## intermetallic YbCoIn5 [P4/mmm], neutral vacancy on the In sublattice (V_In) (12-fold site), 28-atom cell, chemical potentials of the pure elements
r2SCAN results
defect formation energy: 1.3 eV

## NiCuF6 [R-3], (11-20) surface, 12.2 Å film
r2SCAN+rVV10 results
remark: doubtful: the run may have ended in a false, metastable or unconverged electronic or spin state
calculated band gap: 0.2 eV

## In3Al5PAs7 [Pm], neutral vacancy on the In sublattice (V_In) (site 2 of 3), 32-atom cell, chemical potentials of the pure elements
HSE06 results
remark: doubtful: it includes the strain energy of another functional's geometry
defect formation energy: 4.2 eV

## MgCd3Zn4O8 [Pm], S substituting for O (site 8 of 8), 1 in 16
HSE06 results
calculated widest gap near the Fermi level: 1.840 eV
calculated gap between filled and empty levels: 1.840 eV